First-principles data

Q: What does r2SCAN give for a Zn atom (bonded to 6 O at 1.91 to 2.27 Å) in amorphous In-Ga-Zn-O (In:Ga:Zn = 2:1:3) (defect-free, quenched sample 3) (remark: such values missed their lab check; a learned potential made the glass)?
A: The quadrupole coupling C_Q of ⁶⁷Zn is -26.0 MHz and the field-gradient asymmetry η is 0.20.

Q: What does LAK on r2SCAN geometries give for a Zn atom (bonded to 4 O; 3.05 Å from the defect) at interstitial H (charge -1; as H on metal; nearest metals Zn at 1.7 Å, Zn at 1.9 Å, In at 2.3 Å, Ga at 2.4 Å and Zn at 3.1 Å) in amorphous In-Ga-Zn-O (In:Ga:Zn = 5:1:3) (remark: such values missed their lab check; a learned potential made the glass; usually not the lowest form at this charge)?
A: The quadrupole coupling C_Q of ⁶⁷Zn is -20.9 MHz.

Q: What does LAK on r2SCAN geometries give for a Zn atom (bonded to 4 O; to 5 O without the defect; 2.09 Å from the defect) at an O vacancy (charge 0; the missing O was bonded to 3 In and 1 Zn; nearest metals In at 2.1 Å, Zn at 2.1 Å, In at 2.1 Å, In at 2.4 Å and In at 3.8 Å) in amorphous indium zinc oxide with an atomic In:Zn ratio of 5:1 (remark: such values missed their lab check; a learned potential made the glass; it may ionize in a larger cell)?
A: The quadrupole coupling C_Q of ⁶⁷Zn is 13.2 MHz.

Q: What does r2SCAN give for a Zn atom (with a share of the trapped electrons; neighbours O at 1.89, 1.96 and 2.49 Å; nearest metal Ga at 2.40 Å; 1.46 Å from the defect) at an O vacancy (charge 0; the missing O was bonded to 1 Ga and 2 Zn; nearest metals Zn at 1.5 Å, Ga at 1.7 Å, Zn at 1.9 Å, Ga at 3.2 Å and In at 3.6 Å) in amorphous In-Ga-Zn-O (In:Ga:Zn = 1:4:1) (remark: such values missed their lab check; a learned potential made the glass; includes a lasting rearrangement of the glass)?
A: The quadrupole coupling C_Q of ⁶⁷Zn is 43.2 MHz and the field-gradient asymmetry η is 0.30.

Task: estimate the HSE06 on r2SCAN geometries result for a Zn atom (bonded to 5 O at 1.96 to 2.33 Å) in amorphous In-Ga-Zn-O (In:Ga:Zn = 1:3:6) (defect-free, quenched sample 5) (remark: such values missed their lab check; a learned potential made the glass).
Answer: quadrupole coupling C_Q of ⁶⁷Zn 11.8 MHz

Q: What does r2SCAN give for a Zn atom (bonded to 4 O; 2.46 Å from the defect) at interstitial H (charge +1; as a hydroxyl; nearest metals Ga at 2.4 Å, Ga at 2.4 Å, Zn at 2.5 Å, Zn at 2.6 Å and Zn at 2.9 Å) in amorphous gallium zinc oxide with an atomic Ga:Zn ratio of 1:1 (remark: such values missed their lab check; a learned potential made the glass)?
A: The quadrupole coupling C_Q of ⁶⁷Zn is -24.6 MHz and the field-gradient asymmetry η is 0.46.

Q: What does r2SCAN give for a Zn atom (bonded to 4 O; 2.83 Å from the defect) at an O vacancy (charge 0; the missing O was bonded to 1 In and 3 Zn; nearest metals Zn at 1.6 Å, In at 1.6 Å, Zn at 2.2 Å, Zn at 2.8 Å and In at 3.3 Å) in amorphous indium zinc oxide with an atomic In:Zn ratio of 1:2 (remark: such values missed their lab check; a learned potential made the glass; it may ionize in a larger cell)?
A: The quadrupole coupling C_Q of ⁶⁷Zn is 25.9 MHz and the field-gradient asymmetry η is 0.49.

Q: What does LAK on r2SCAN geometries give for a Zn atom (bonded to 4 O; to 5 O without the defect; 2.43 Å from the defect) at an O vacancy (charge +2; the missing O was bonded to 1 Ga and 3 Zn; nearest metals Zn at 1.7 Å, Zn at 2.4 Å, Ga at 2.4 Å, Zn at 3.0 Å and Ga at 3.3 Å) in amorphous In-Ga-Zn-O (In:Ga:Zn = 1:1:2) (remark: such values missed their lab check; a learned potential made the glass; includes a lasting rearrangement of the glass)?
A: The quadrupole coupling C_Q of ⁶⁷Zn is -21.3 MHz.

Q: What does HSE06 on r2SCAN geometries give for a Zn atom (bonded to 5 O; to 4 O without the defect; 2.48 Å from the defect) at interstitial H (charge -1; as a hydroxyl; nearest metals Zn at 2.3 Å, Zn at 2.4 Å, Zn at 2.5 Å, Ga at 2.5 Å and Zn at 2.7 Å) in amorphous gallium zinc oxide with an atomic Ga:Zn ratio of 1:5 (remark: such values missed their lab check; a learned potential made the glass; metals trap two of the electrons, and in HSE06 such forms are almost never as stable as charge +1; includes a lasting rearrangement of the glass)?
A: The quadrupole coupling C_Q of ⁶⁷Zn is 14.9 MHz.

Q: What does HSE06 on r2SCAN geometries give for a Zn atom (neighbours O at 2.01, 2.06, 2.13 and 2.21 Å; H at 1.64 Å; nearest metal Ga at 2.86 Å; 1.64 Å from the defect) at an O vacancy with one H 2.9 Å away (charge -1; as H on metal; the missing O was bonded to 2 In, 1 Ga and 1 Zn; the metals nearest to the vacant site are Ga at 1.4 Å, In at 2.0 Å, In at 2.2 Å, Zn at 2.4 Å and Ga at 3.2 Å) in amorphous In-Ga-Zn oxide (In:Ga:Zn = 3:1:1) (remark: such values missed their lab check; a learned potential made the glass; the structure isn't a minimum in HSE06; it may ionize in a larger cell; metals trap two of the electrons, and in HSE06 such forms are almost never as stable as charge +1)?
A: The quadrupole coupling C_Q of ⁶⁷Zn is 27.7 MHz and the field-gradient asymmetry η is 0.67.

Task: estimate the r2SCAN result for a Zn atom (bonded to 3 O; to 4 O without the defect; 2.61 Å from the defect) at an O vacancy with one H 2.6 Å away (charge +1; as H on metal; the missing O was bonded to 1 In and 3 Zn; the metals nearest to the vacant site are Zn at 2.4 Å, Zn at 2.6 Å, Zn at 2.7 Å, In at 2.9 Å and Zn at 3.1 Å) in amorphous indium zinc oxide with an atomic In:Zn ratio of 1:5 (remark: such values missed their lab check; a learned potential made the glass; includes a lasting rearrangement of the glass).
Answer: quadrupole coupling C_Q of ⁶⁷Zn 55.8 MHz and field-gradient asymmetry η 0.13

Task: estimate the r2SCAN result for a Zn atom (bonded to 4 O; 3.86 Å from the defect) at an O vacancy with one H 2.8 Å away (charge -1; as H on metal; the missing O was bonded to 3 Ga; the metals nearest to the vacant site are Ga at 1.5 Å, Ga at 1.6 Å, Ga at 2.5 Å, Zn at 3.3 Å and Zn at 3.7 Å) in amorphous gallium zinc oxide with an atomic Ga:Zn ratio of 1:2 (remark: such values missed their lab check; a learned potential made the glass; metals trap two of the electrons, and in HSE06 such forms are almost never as stable as charge +1).
Answer: quadrupole coupling C_Q of ⁶⁷Zn 27.7 MHz and field-gradient asymmetry η 0.62